Computed values

## LiAg3Cl4 (space group I-42m, #121)
SOGGA results
me*: 0.35 m₀

## InGeBr3 (space group R-3, #148)
hybrid DFT (HSE06) results
remark: doubtful
me*: 0.49 m₀

## Bi5SbS4Te5 (space group Cm, #8), free-standing 2D crystal, number of layers: 1
r2SCAN+D3(BJ) results
me*: 0.14 m₀

## Cd3Hg2S5 (space group Imm2, #44)
DFT (r2SCAN) results
me*: 0.09 m₀

## Al5P2Sb3 (space group Imm2)
DFT (LDA) results
me*: 0.38 m₀

## YCuSnS3 (space group Ama2)
SOGGA11 results
me*: 0.86 m₀

## W4S6TeSe (space group Pm, #6)
BEEF-vdW results
remark: doubtful
me*: 0.60 m₀

## SnTiO3 (space group P21/m, #11)
MS1 results
remark: doubtful
me*: 4.23 m₀

## NbGaF6 (space group Fm-3m, #225)
v2-sregTM results
remark: doubtful
me*: 5.74 m₀

## CdZn2SSe2 (space group I-4m2, #119)
DFT (r2SCAN) results
me*: 0.13 m₀

## Hf2SSe3 (space group P21/m, #11), free-standing 2D crystal, thickness of 2 layers
DFT (LDA) results
remark: doubtful
me*: 0.38 m₀

## MgAs3P (space group Pc, #7)
DFT (r2SCAN) results
me*: 0.33 m₀